First-principles data

* infinite-layer CaCoO2 [P4/mmm, no. 123], -0.8% uniaxial strain parallel to [100]: BLYP+U (remark: doubtful: it includes the strain energy of another functional's geometry) energy relative to the unstrained cell 2.969 meV/atom